Crystal, Case, Theory, Remark, Result
H in place of one Ir atom 3.8 Å below the Ir(100) surface, "H sits at the side of the vacancy, whose formation is included", rev-vdW-DF2, "the real surface reconstructs, unlike this one", height of H above the clean surface's top atoms -4.49 Å; displacement of H from the lattice site 1.24 Å; distance from H to the nearest Ir 1.86 Å; Bader charge of H -0.04 e; largest displacement of a host atom 0.06 Å
interstitial H in the subsurface of Co/Si-terminated CoSi2(110), "H coverage 9.9 atoms/nm² (8 per cell), most weakly bound atom at its most stable subsurface site within 2.15 Å of the surface, the rest staying adsorbed", rev-vdW-DF2, -, height of H above the clean surface's top atoms -0.94 Å; distance from H to the nearest Co 1.69 Å; distance from H to the nearest Si 1.71 Å; distance from H to the nearest other H of the layer 2.15 Å; Bader charge of H -0.47 e
ferromagnetic Ni(100) with one Ni atom at a depth of 1.7 Å replaced by H, "including vacancy formation, with H sitting at the side of the vacancy", rev-vdW-DF2, -, height of H above the clean surface's top atoms 0.51 Å; displacement of H from the lattice site 2.20 Å; distance from H to the nearest Ni 1.80 Å; Bader charge of H -0.24 e; change in the slab's magnetic moment -0.8 μB; largest displacement of a host atom 0.09 Å
H in place of one Nb atom 4.6 Å below the Nb(110) surface, "H sits at the side of the vacancy, whose formation is included", rev-vdW-DF2, -, height of H above the clean surface's top atoms -5.57 Å; displacement of H from the lattice site 1.39 Å; distance from H to the nearest Nb 1.96 Å; Bader charge of H -0.52 e; largest displacement of a host atom 0.13 Å